DFT results

| compound | case | method | remark | result |
|---|---|---|---|---|
| Be-doped polar orthorhombic HfO2 (Pca2₁) with Be on 3.12% of cation sites and charge-compensating vacancies on 1.56% of O sites | stress-free, one quasi-random Hf31BeO63 cell | r2SCAN+rVV10 | - | effective coordination number around Be 3.0; average bond length l_av of Be 1.565 angstrom; effective coordination number around Hf 6.7; average bond length l_av of Hf 2.126 angstrom; effective coordination number around O 3.3; average bond length l_av of O 2.100 angstrom |
| rutile TiO2 with 1 Be for Ti and 1 interstitial Be in 8 formula units | lowest arrangement found, stress-free, space group P1 | r2SCAN+rVV10 | not checked against measurements; the rutile cell is partly reconstructed | effective number of nearest neighbors around Be 3.8; maximum deviation of oxygen from its ideal crystallographic position 0.31 angstrom |
| monoclinic (P21/c) HfO2 with Be on 3.12% of the cation sites and compensating vacancies on 1.56% of the O sites | clamped to the polar phase's (111) plane at +2% biaxial strain, in its own lowest orientation, one quasi-random Hf31BeO63 cell | r2SCAN+rVV10 | - | effective coordination number around Be 3.0; average bond length l_av of Be 1.560 angstrom; effective coordination number around Hf 6.6; average bond length l_av of Hf 2.123 angstrom; effective coordination number around O 3.2; average bond length l_av of O 2.093 angstrom |